Computed values

Within r²SCAN+rVV10, EuNa4Si2Po6 [C2, #5] is found to have a μ_0M of 0.19 T.

PtNiCoNb [Pmmm, #47] was studied in r2SCAN, where its plasma energy equals 3.00 eV, its RMS Fermi velocity equals 4.05 ×10⁵ m/s, its interconnect figure of merit ρλ equals 26.2 ×10⁻¹⁶ Ω m², its minimum plasma frequency equals 2.84 eV, its largest principal plasma frequency equals 3.10 eV and its resistivity–mean free path product along the best axis equals 25.6 ×10⁻¹⁶ Ω m².